Ag5SeO4F2 [Amm2] by r2SCAN -> interband ε2 (0.5 eV) 0.00, interband ε2 (0.75 eV) 0.00, interband ε2 (1 eV) 1.5, interband ε2 (1.25 eV) 4.0, interband ε2 (1.5 eV) 2.0, interband ε2 (2 eV) 0.63
In3CuBa [I4mm] by r2SCAN -> interband ε2 (3 eV) 13, interband ε2 (5 eV) 4.8
Au2AgY [Fm-3m] by r2SCAN -> interband ε2 (0.5 eV) 36, interband ε2 (0.75 eV) 44, interband ε2 (1 eV) 57, interband ε2 (1.25 eV) 29, interband ε2 (1.5 eV) 15, interband ε2 (2 eV) 6.2
Os4NdAs12 [Im-3] by r2SCAN -> interband ε2 (0.5 eV) 11, interband ε2 (0.75 eV) 3.2, interband ε2 (1 eV) 4.3, interband ε2 (1.25 eV) 4.5, interband ε2 (1.5 eV) 13, interband ε2 (2 eV) 13